Simulation summary

formula	system	functional	length of the shortest O-H···O H-bond, measured from the surface H atom to the acceptor [Å]	largest S-Cl bond length change upon adsorption [Å]	largest S-O bond length change upon adsorption [Å]
SO$_2$Cl$_2$ adsorbed on the hydroxylated α-Al$_2$O$_3$ (0001) surface (15.3 bridging OH nm⁻²)	coverage 0.73 per nm², intact	r2SCAN+rVV10	2.15	-0.014	0.004